compound & case & method & remark & result \\
\hline
lutetium–bismuth neutral-atom pair in isolation & lowest electronic state found, relative to the separate atoms & scalar-relativistic ωB97M-V & not checked against measurements & E$_{int}$ at R = 1 Å 341.0 eV; E$_{int}$ at R = 1.1 Å 220.7 eV \\
an isolated pair of neutral V atoms & lowest electronic state found, relative to the separate atoms & scalar-relativistic ωB97M-V & not checked against measurements & E$_{int}$ at R = 1.1 Å 28.61 eV; E$_{int}$ at R = 1.2 Å 15.05 eV; E$_{int}$ at R = 1.3 Å 7.240 eV; E$_{int}$ at R = 1.4 Å 2.853 eV; E$_{int}$ at R = 1.5 Å 0.849 eV; E$_{int}$ at R = 1.6 Å 0.019 eV \\
barium–rhenium neutral-atom pair in isolation & lowest electronic state found, relative to the separate atoms & scalar-relativistic PBE0 & not checked against measurements; lacks spin-orbit coupling, which matters here & E$_{int}$ at R = 1.2 Å 131.4 eV; E$_{int}$ at R = 1.3 Å 84.49 eV; E$_{int}$ at R = 1.4 Å 54.10 eV; E$_{int}$ at R = 1.5 Å 33.97 eV; E$_{int}$ at R = 1.6 Å 20.91 eV; E$_{int}$ at R = 1.8 Å 7.173 eV \\
beryllium–rubidium neutral-atom pair in isolation & lowest electronic state found, relative to the separate atoms & scalar-relativistic CCSD(T) & not checked against measurements & E$_{int}$ at R = 0.8 Å 95.18 eV; E$_{int}$ at R = 0.9 Å 65.00 eV; E$_{int}$ at R = 1 Å 44.57 eV; E$_{int}$ at R = 1.1 Å 30.73 eV; E$_{int}$ at R = 1.2 Å 21.47 eV; E$_{int}$ at R = 1.3 Å 15.33 eV \\